Calculations on the band of the bend of CH bonded to two C and Ru (mixed with the twist of CH2 bonded to two C; C-C stretch of CH bonded to two C and Ru; the 3rd highest in wavenumber of 6 such; 5 modes per cell) at the reacting site after the step Ru(EtCp)2 → C14H17Ru* + H* (Ru(EtCp)2 dissociates at a C-H bond of an ethyl's CH3) on Ir(111) with fcc-site O at one-quarter-monolayer coverage in a (2×2) arrangement (1.0 nm² cell) with r2SCAN+rVV10 (remark: the product may have lower forms) yield a proportion of the band due to the named motion of 41 %. With r2SCAN+rVV10, we obtain for the band of the bend of OH bonded to Si (mixed with the Si-O stretch of OH bonded to Si; motion of the slab's own bonds; 2 modes per cell) at the reacting site before the step O-H* + SiPh(OMe)3 → O-SiPh(OMe)2* + MeOH on low-cristobalite SiO2(101) (single-silanol coverage: 4.9 nm⁻²) (1.6 nm² cell) a proportion of the band due to the named motion of 60 %. Calculations on the band of the wag of H bonded to B and Ge (mixed with the rock of BH2 bonded to two Ge; twist of BH2 bonded to two Ge; one mode per cell) at the reacting site after the step B2H6(g) → BH3* + BH3(g) (at the two atoms of one dimer (bare Ge and bare Ge)) on Ge(001)-2×1 with adsorbed H on all spectator sites (2.6 nm² cell) with r2SCAN+rVV10 (remark: the product may have lower forms) yield a proportion of the band due to the named motion of 53 %. Calculations on the band of the bend of NH bonded to Mo and Si (mixed with the Mo-N stretch of N bonded to C and Mo; one mode per cell) at the reacting site after the step N-H* + Mo(NtBu)2(NMe2)2 → N-Mo(NtBu)2(NMe2)* + HNMe2 on β-Si3N4(0001) with surface densities of 6.0 nm⁻² for NH2 and 6.0 nm⁻² for NH (1.5 nm² cell) with r2SCAN+rVV10 (remark: the product may have lower forms) yield a proportion of the band due to the named motion of 59 %. With r2SCAN+rVV10, we obtain for the band of the rock of CH3 bonded to C (mixed with the wag of CH2 bonded to C and three Mo; C-C stretch of CH3 bonded to C; the higher in wavenumber of 2 such; one mode per cell) at the reacting site before the step Et* + H* → C2H6 (earlier: C2H6 dissociates at a bond to H) on bare molybdenum (110) substrate (1.1 nm² cell) a proportion of the band due to the named motion of 51 %. Calculations on the band of the skeletal bend at N bonded to two C, Ru and Ti (2 modes per cell) at the reacting site after the step Ti(NMe2)4 → Ti(NMe2)3* + NMe2* on bare ruthenium (0001) substrate (1.0 nm² cell) with r2SCAN+rVV10 (remark: the product may have lower forms) yield a proportion of the band due to the named motion of 41 %. With r2SCAN+rVV10, we obtain for the band of the rock of CH3 bonded to C (mixed with the rock of CH2 bonded to C and N; the higher in wavenumber of 2 such; one mode per cell) at the reacting site before the step O-H* + O-SiH2(NEt2)* → (O)2SiH2* + HNEt2 (earlier: SiH2(NEt2)2 binds at O-H and loses NEt2 as HNEt2) on OH-terminated amorphous InGaZnO4 (6.9 OH nm⁻²) (1.2 nm² cell) (remark: one small patch, and a learned potential made the glass) a proportion of the band due to the named motion of 46 %. With r2SCAN+rVV10, we obtain for the band of the torsion of CH3 bonded to N (mixed with the motion of the slab's own bonds; 3 modes per cell) at the reacting site after the step HfCp(NMe2)3 → Hf(C5H5)(NMe2)2* + NMe2* on p(2×2) buckled-dimer reconstruction of clean Si(100) (1.2 nm² cell) (remark: the product may have lower forms; less sure, as it couples to atoms that were held) a proportion of the band due to the named motion of 39 %.